Calculations on VSe2H (space group R3m) with rVV10 yield a bulk elastic modulus of 51 GPa.
With r2SCAN+SOC, we obtain for the neutral point defect V_In in IrCuIn4 (space group Fmmm) (relative to the pure elements, supercell of 24 atoms) (remark: doubtful: it includes the strain energy of another functional's geometry) a defect formation enthalpy ΔHf of 0.77 eV.